compound, symmetry, system, functional, remark, result, measured
intermetallic MgPtPd4 (100) surface, Cmmm, d_slab = 3.9 Å, HISS, -, work function φ 4.5 eV, -
MgCu2SiS2TeSe, Cm, -, PBEsol+D3(BJ), doubtful, orientationally averaged effective hole mass (harmonic average) 0.435 m₀, -
intermetallic FeMn2CoNi8, P-31m, -, HSE, -, magnetic moment per atom 1.6 μ_B/atom, -
scandium titanium niobium germanide Sc2TiNbGe2, P-4m2, -, GGA-PBEsol, -, atomic volume 18 A^3/atom, -
potassium monophosphide (KP), P212121, "(100) surface plane, d_slab = 6.0 Å", PBEsol+D3(BJ), -, electron affinity (EA) 1.7 eV, -
NiAg2Al5, R3m, "(11-20) surface, 7.1 Å film", GGA-PBEsol, "doubtful: the cells may differ in a second way, such as a distortion that only some of them made, so their differences needn't come from the stated change", work function φ 4.2 eV, -
chalcopyrite zinc tin arsenide, -, "sodium-on-zinc substitution (Na_{Zn}), 1 out of 8", HSE, doubtful, cell spin magnetic moment 1 μB, -
HfSi3Ge3C7, Cm, -, GGA-PBEsol, -, HfSi6C7–HfGe6C7 mixing energy (Imm2 endmembers as reference) 3.504 meV per atom, -
Cd2Hg3S2Te3 (11-20) surface, R3m, d_slab = 4.4 Å, HISS, -, calculated bandgap energy 2.5 eV, -
HfW3N2, P4mm, "neutral W vacancy (site 3 of 3), 24-atom cell", r²SCAN, -, density of states within about 0.4 eV of the Fermi energy 0.441 states/eV per atom, -
manganese nickel fluoride MnNiF6, R-3, "magnesium-on-manganese substitution (Mg_{Mn}), 1 out of 4", MVS, -, cell spin magnetic moment 19 μB; largest single-site spin moment (m_max) 3.044 μB, -
intermetallic SrAuAg (110) surface, Pnma, d_slab = 6.0 Å, optB88-vdW, -, density of states within about 0.2 eV of the Fermi energy 0.287 states/eV per atom, -
intermetallic ScAu2Zn2Ga (11-20) surface, P-3m1, d_slab = 8.9 Å, HISS, -, work function φ 4.3 eV, -
Nb2V2CN3, P3m1, "(11-20) surface, 7.2 Å film", GGA-PBEsol, -, specific surface energy 3.0 J m⁻², -
nickel silicide Ni5Si, -, "(010)-oriented slab, roughly 11 Å in thickness, outermost Ni sites occupied by Cu", GGA-PBEsol, -, density of states within about 0.2 eV of the Fermi energy 0.874 states/eV per atom, -
Ru3Ir2Co, P-3m1, -, r²SCAN, -, calculated bandgap energy 0.0 eV, -
titanium tantalum aluminum carbide Ti5TaAl2C4, P-3m1, "neutral tantalum-site vacancy (V_{Ta}), pure-element reservoirs, 48-atom supercell", AM05, doubtful: it includes the strain energy of another functional's geometry, formation energy 6.4 eV, -
Ta3TiC3Si, Cm, "neutral titanium-on-tantalum antisite defect (Ti_{Ta}) (site 3 of 3), calculated in a cell of 24 atoms", GGA-PBEsol, -, density of states within about 0.4 eV of the Fermi energy 0.326 states/eV per atom, -
NbSe2H, R3m, -, HSE06+D3, -, mass per unit volume 6.308 g cm⁻³; mean nearest-neighbour distance 2.287 angstrom; average distance d_avg from Nb to the 3 nearest atoms 1.956 angstrom, -
Y2CBrCl, P1, -, SG4, doubtful: it includes the strain energy of another functional's geometry, enthalpy of formation -1.5 eV/atom, -
Rb2RhCo2S4, Fmmm, "(110) surface, 7.4 Å film", HSE, -, largest single-site spin moment (m_max) 1.889 μB, -
Si3Ge2Sn, Cm, "(010) surface, 4.0 Å film, hydrogen-capped", GGA-PBEsol, -, calculated minimum vertical band gap 1.866 eV, -
intermetallic ScHfZr2, P4/mmm, "neutral zirconium-on-hafnium antisite defect (Zr_{Hf}), pure-element reservoirs, 32-atom supercell", GGA-PBEsol, -, formation energy -0.1 eV, -
TiNb3C2N2, R3m, "neutral H interstitial, 32-atom cell", TASK, -, density of states within about 0.4 eV of the Fermi energy 0.275 states/eV per atom, -
calcium fluoride (CaF2), Pnma, "barium-on-calcium substitution (Ba_{Ca}), 12.5% Ba substitution", HSE, -, calculated largest energy gap near the Fermi level 9.416 eV; calculated gap between the highest occupied and lowest unoccupied levels 9.416 eV, undoped CaF2 (Fm-3m): band gap = 12.0 eV (298 K)
Ir2NiCu2Al3, Cmm2, "Pd substituting for Ni, 1 in 4", SevenNet-0 (machine-learned potential), -, substitutional energy -0.5 eV, -
Ca3Bi3As2PSe2S, P1, -, r²SCAN, -, v_t (polycrystal) 2.400 km/s; elastic Debye temperature θ_D 265.9 K, -
intermetallic V5Al3 (100) surface, I4/mmm, d_slab = 9.1 Å, HISS, -, calculated bandgap energy 0.0 eV, -
rubidium gold chloride Rb2AuCl, R-3m, "neutral chlorine-site vacancy (V_{Cl}), calculated in a cell of 28 atoms", HSE, "doubtful: the moment doesn't fit the electron count, so bands are partly filled on this k-mesh", calculated largest energy gap near the Fermi level 2.378 eV; calculated gap between the highest occupied and lowest unoccupied levels 0.000 eV; cell spin magnetic moment 0.750 μB; largest single-site spin moment (m_max) 0.007 μB, -
In4SiGeO2, C2, -, HSE, -, calculated bandgap energy 0.0 eV, -
ordered Ta0.5Nb0.5C, R3m, -, PET-OMAD-S (machine-learned potential), -, enthalpy of formation -0.6 eV/atom, -
intermetallic Co6Fe3AlIn2, Immm, -, r²SCAN, -, enthalpy of formation -0.1 eV/atom, -